Calculations on M-fergusonite samarium niobate (at 300 kelvin) with r²SCAN yield a cubic forces at classical thermal displacements percent of harmonic of 14, a four phonon percent of heat carrying phonons scattering of 12 and a tunnelling percent of conductivity of 10.
Calculations on negative charge carriers (e⁻) in ZnCd4Se5 [R3m] with HSE06+SOC yield a highest power factor over relaxation time (300 K) of 1.4 ×10¹⁰ W/(m K² s), a highest power factor over relaxation time (600 K) of 3.7 ×10¹⁰ W/(m K² s) and a highest power factor over relaxation time (900 K) of 6.6 ×10¹⁰ W/(m K² s).
Calculations on Ti3Ni4Bi4 [I-42m] (at 300 K) with r²SCAN yield a cubic forces at classical thermal displacements percent of harmonic of 15, a four phonon percent of heat carrying phonons scattering of 5 and a tunnelling percent of conductivity of 1.
Calculations on wurtz-kesterite SnCoLi2S4 with r2SCAN and PBEsol+U (remark: signs depend on the cell's orientation) yield a piezoelectric strain coefficient (d11) of -4.3 pC/N, a piezoelectric strain coefficient (d12) of 2.1 pC/N, a piezoelectric strain coefficient (d13) of 2.8 pC/N, a piezoelectric strain coefficient (d15) of 2.7 pC/N, a piezoelectric strain coefficient (d24) of -3.0 pC/N and a piezoelectric strain coefficient (d26) of 6.7 pC/N.